Calculated properties

Nb2Au [I4/mcm] by PBEsol => bulk elastic modulus 200 GPa
Ta4Au [I4/m], +2% biaxial strain in the (110) plane, other dimensions held by HSE06 => electronic DOS in a window of about ±0.2 eV centered on the Fermi energy 0.706 states/eV per atom, E_strained − E_unstrained 19.15 meV per atom, average of the two in-plane principal stresses (tension taken as positive) 8.147 GPa
TaNi2Cu [I-4m2] by HSE06 (remark: doubtful: it includes the strain energy of another functional's geometry) => E_f -0.1 eV atom⁻¹
dihafnium sulfide [P6_3/mmc, hexagonal], +2.4% uniaxial deformation along [11-20] by AM05 => cell volume per atom 19 Å³/atom
Ca2AuCu3 [Cm] by PET-OMat-S (machine-learned potential) => arithmetic mean of the Voigt and Reuss shear moduli 24.32 GPa, Hill-averaged Young's modulus 64.26 GPa, isotropic Poisson ratio (VRH) 0.321, speed of sound (longitudinal, polycrystalline) 3.740 km s⁻¹, polycrystalline transverse sound velocity 1.919 km s⁻¹, Debye characteristic temperature from elastic data 237.3 K
SrMgAu2Ga2 [P-3m1] by SevenNet-0 (machine-learned potential) => E_f -0.6 eV atom⁻¹
Al3Hf6CN2 [C2/m, monoclinic] by optB88-vdW (remark: doubtful: it includes the strain energy of another functional's geometry) => E_f -1.1 eV atom⁻¹
GaInBSb3 [Cm, monoclinic] by PET-MAD-S 1.6 (machine-learned potential) => cell volume per atom 26 Å³/atom
AgGaO2 [I-42d], -2.4% uniaxial strain along [110] by vdW-DF-cx => electronic DOS in a window of about ±0.2 eV centered on the Fermi energy 0.217 states/eV per atom
Y2SnS4 [C2/m] by MACE-MPA-0 (machine-learned potential) => cell volume per atom 27 Å³/atom
Sn2AgMgSr [I-4m2, tetragonal] by r²SCAN => c-axis resistivity–mean free path product 34.49 10⁻¹⁶ Ω m²
Ga2Al2Sb3P7 [Imm2] by PBEsol => electronic DOS in a window of about ±0.4 eV centered on the Fermi energy 0.280 states/eV per atom
SnTi2Ca2SiO10 [C2, monoclinic], +2.25% biaxial (010) strain at constant perpendicular cell length by PET-OMAD-S (machine-learned potential) => E_strained − E_unstrained 8.574 meV per atom, average of the two in-plane principal stresses (tension taken as positive) 4.687 GPa
AlLaPAs [R3m, rhombohedral] by PBEsol => cell volume per atom 28 Å³/atom
LaHfSbO6 [P312] by SevenNet-0+D3(BJ) (machine-learned potential) => cell volume per atom 14 Å³/atom
AgBC4P4 [P-43m] by r²SCAN => me* 1.81 m_e
Sn3RhIr2Mg3 [P-62m, hexagonal] by r²SCAN+SOC => electronic DOS in a window of about ±0.2 eV centered on the Fermi energy 0.437 states/eV per atom
AgCuLa2Ca2P4 [Cm, monoclinic] by MACE-MPA-0 (machine-learned potential) => arithmetic mean of the Voigt and Reuss shear moduli 16.33 GPa, Hill-averaged Young's modulus 44.10 GPa, isotropic Poisson ratio (VRH) 0.350, speed of sound (longitudinal, polycrystalline) 4.011 km s⁻¹, polycrystalline transverse sound velocity 1.925 km s⁻¹, Debye characteristic temperature from elastic data 221.5 K
Y4CdSe7 [Cm, monoclinic], fixed MgY4Se7 cell by PBEsol+U => computed smallest valence-to-conduction band gap at the same k-point 1.091 eV
K2TeCl4I2 [I4/m, tetragonal] by r²SCAN => me* 0.72 m_e
Cu3W4 [P6/mmm, hexagonal], fixed Nb4Cu3 cell by TASK => electronic DOS in a window of about ±0.2 eV centered on the Fermi energy 0.794 states/eV per atom
CoSc2 [I4/mcm, tetragonal] by optB88-vdW => electronic DOS in a window of about ±0.4 eV centered on the Fermi energy 1.193 states/eV per atom
Sn2CdPbSe4 [Pmmm, orthorhombic], [100], [010] shear strain component = +3.38% by LAK => computed energy gap 0.0 eV
CdCaSrTeO6 [Cm, monoclinic] by r²SCAN => computed smallest valence-to-conduction band gap at the same k-point 2.646 eV
SeTe2 [P1, triclinic], biaxially strained by -1% in the (001) plane by HSE06+D3 => lowest zone-centre optic mode frequency (negative when imaginary) 44.52 1/cm
TaYAs [I4/mmm, tetragonal] by LAK (remark: doubtful) => electronic DOS in a window of about ±0.4 eV centered on the Fermi energy 0.516 states/eV per atom
ordered AlP0.5As0.5 [P-4m2, tetragonal], at a pressure of 4 GPa by MS0 => computed energy gap 1.7 eV
ZnAuY2Si2 [P-6m2, hexagonal] by SevenNet-0 (machine-learned potential) => C44 25.42 GPa, isotropic Poisson ratio (VRH) 0.375, speed of sound (longitudinal, polycrystalline) 4.279 km s⁻¹, polycrystalline transverse sound velocity 1.915 km s⁻¹, Debye characteristic temperature from elastic data 235.3 K
TaScP2 [R-3m, rhombohedral] by PET-OMAD-S (machine-learned potential) => lowest zone-centre optic mode frequency (negative when imaginary) 146.7 1/cm
SnAlNaTeSe3 [P1, triclinic], at a pressure of 4 GPa by r²SCAN => lowest zone-centre optic mode frequency (negative when imaginary) 51.19 1/cm, ⟨ε∞⟩ 6.349, zero-frequency electronic refractive index (directional average) 2.520
GaAlLi2I8 [C2, monoclinic], +0.75% uniaxial deformation along [001] by HSE06 => computed smallest valence-to-conduction band gap at the same k-point 3.814 eV
MgSbS2Cl [C2/m, monoclinic] by PET-OMAD-S (machine-learned potential) => E_f -1.0 eV atom⁻¹